{"formula": "RbLaS2", "sg": "R-3m", "xc": "r²SCAN", "hole conductivity effective mass (directional harmonic mean) [m_0]": 0.742}
{"formula": "Ga3AlN4", "sg": "Pm", "case": "-3% biaxial strain in the (001) plane, other dimensions held", "xc": "PBE+D3", "hole conductivity effective mass (directional harmonic mean) [m_0]": 0.580, "strain energy per atom [meV/atom]": 29.77, "mean in-plane stress (negative in compression) [GPa]": -14.90}
{"formula": "BaCaTi2O6", "sg": "P4/mmm", "case": "at 8 GPa", "xc": "GGA-PBE", "remark": "doubtful", "hole conductivity effective mass (directional harmonic mean) [m_0]": 1.194}
{"formula": "CuAuClI", "sg": "Pmm2", "case": "on the lattice of NaAuClI", "xc": "PBE+D3(BJ)", "remark": "doubtful: the gap is so narrow that the bands may be inverted", "hole conductivity effective mass (directional harmonic mean) [m_0]": 1.808}
{"formula": "SrAl2ZrO6", "sg": "I-42m", "xc": "GGA-PBEsol", "hole conductivity effective mass (directional harmonic mean) [m_0]": 0.976}
{"formula": "LaAl2BO6", "sg": "R32", "xc": "GGA-PBE", "hole conductivity effective mass (directional harmonic mean) [m_0]": 1.605}
{"formula": "spinel ZnAl2S4", "case": "-0.8% uniaxial strain along [110]", "xc": "GGA-PBE", "hole conductivity effective mass (directional harmonic mean) [m_0]": 0.625, "strain energy per atom [meV/atom]": 0.509, "stress along the uniaxial loading direction (positive for tension) [GPa]": -0.989}
{"formula": "NaAg3I4", "sg": "P-43m", "xc": "r²SCAN", "hole conductivity effective mass (directional harmonic mean) [m_0]": 0.611}